PBEsol predicts that YBO3 [P2_1/m] has a mean distance between the yttrium site and the 12 closest atoms of 2.560 Å.